Computed values

Formula  Space group  System  Theory  Remark  Result  experiment
WPdGe  P-62m  -  DFT (PBEsol)  doubtful: it includes the strain energy of another functional's geometry  enthalpy of formation 0.07 eV atom⁻¹  -
Sn4GeSi7  Pm  -  DFT (PBE)  doubtful: the gap is so narrow that the bands may be inverted  hole eff. mass (directional harmonic avg.) 0.128 m₀  -
TaCr4CN4  P3m1  on the lattice of TaNb4CN4  DFT (PBE)  -  calculated band-gap energy 0.00 eV  -
MgZn2O3  P3m1  +3% biaxial strain in the (0001) plane  GLLB-SC  -  electron effective mass 0.30 m₀  -
4H-SiC  P6_3mc  +3% biaxial strain in the (0001) plane  GW (G₀W₀@PBEsol)  -  calculated band-gap energy 2.79 eV  unstrained SiC (4H, P63mc): band gap 3.3 eV (approximate)
WMoSe4  -  2D slab, -0.75% uniaxial strain in its plane, at right angles to a shortest lattice vector  DFT (PBEsol)  -  ionization potential (IP) 5.24 eV  -
TiSi7C8  P3m1  -3% biaxial strain in the (0001) plane  GFN1-xTB (tight binding)  -  volume per atom 10.8 Å3/atom  -
LaFeAl2O6  I-42m  -  PET-OMat-S (machine-learned potential)  not the ground state  volume per atom 10.3 Å3/atom  -
Ga2B2N3P  P3m1  on the lattice of Al2B2N3P  r²SCAN+D3(BJ)  -  D(E) averaged from about 0.2 eV below to about 0.2 eV above EF 0.192 states/eV per atom  -
rhombohedral perovskite BiAlO3  -  started as P1  DFT (PBEsol)  -  volume per atom 11.0 Å3/atom  -
BaPbTi2O6  P4/mmm  -  DFT (PBE)  -  mass density 6.951 g/cc; nearest-neighbor distance averaged over all atoms 2.165 angstrom; lattice parameter a 5.658 angstrom; c-axis lattice parameter 4.002 angstrom; average distance from the Pb site to its 12 nearest neighbors 2.824 angstrom  -
OsIrTe4  P2/m  -  rVV10  without LO-TO splitting  top zone-centre optical mode 160 cm^-1  -